DFT results

Task: estimate the DFT (r2SCAN) result for orthorhombic NaCuIn2Se4 (sodium copper indium selenide) (space group Fmm2).
Answer: median ħω of optical transitions 4.285 eV

Q: What does HSE06+BSE give for CaZrPb2O6 (space group F-43m)?
A: The median ħω of optical transitions is 6.317 eV.

Q: What does r2SCAN+D3(BJ) give for tetragonal ZnTe (zinc telluride) (space group P4_2/mnm)?
A: The median ħω of optical transitions is 4.804 eV.

Task: estimate the evGW@r2SCAN result for triclinic AgGaSO (space group P1) (P1 order with 55% unlike pairs) (remark: doubtful: a label or description may not fit the structure that was computed).
Answer: median ħω of optical transitions 7.807 eV

Q: What does DFT-PBEsol give for MgZnC (space group F-43m)?
A: The median ħω of optical transitions is 4.388 eV.

Q: What does DFT (r2SCAN) give for monoclinic Al2F3 (aluminum fluoride) (space group C2/m) (on the lattice of In2F3)?
A: The median ħω of optical transitions is 1.452 eV.

Task: estimate the DFT-PBEsol result for tetragonal CuPN2 (space group I-42d).
Answer: median ħω of optical transitions 7.138 eV

Q: What does MGGAC give for rhombohedral MgPb5Se6 (magnesium lead selenide) (space group R32)?
A: The median ħω of optical transitions is 4.152 eV.

Q: What does DFT-PBEsol give for orthorhombic CuAlS2 (copper aluminum sulfide) (space group Pmn2_1)?
A: The median ħω of optical transitions is 4.924 eV and the energy difference ΔE with respect to the I-42d ordered configuration is 91.52 meV/atom.

Q: What does DFT-PBEsol give for cubic Rb2AgBiF6 (rubidium silver bismuth fluoride) (space group Fm-3m) (on the lattice of Rb2AgYF6)?
A: The median ħω of optical transitions is 7.884 eV.

Task: estimate the DFT-PBEsol result for tetragonal Sr2ZrO2Se2 (space group I4/mmm) (on the lattice of Sr2ZrO2S2).
Answer: median ħω of optical transitions 5.719 eV

Q: What does DFT-PBEsol give for tetragonal Ca2AgCuS2F2 (space group P-4m2) (on the lattice of Sr2AgCuS2F2)?
A: The median ħω of optical transitions is 4.973 eV.